{"compound": "amorphous Si₃N₄ surface with 4.3 NH₂ nm⁻² and 4.3 NH nm⁻²", "system": "reaction RuO4 → RuO4* (in which the surface's Si-N bond parts) at a full inhibitor layer of octylphosphonic acid (bound by OctPO3H2 + NH2* → PC8H18O3* + NH3; 4.3 per nm²), simulation cell cross-section 1.16 nm²", "method": "rev-vdW-DF2//r²SCAN+rVV10", "remark": "not checked against measurements; from a constrained structure, not a true saddle; its edge-sharing tetrahedra may be unusually reactive; one patch of a glass that a learned potential made; the slab has a lower form", "transition-state energy (relative to the separated reactants) [eV]": 5.10, "activation barrier (from the adsorbed state) [eV]": 5.39, "shift of the transition-state energy by the inhibitor (inhibited less uninhibited surface, each at its best site) [eV]": 4.77}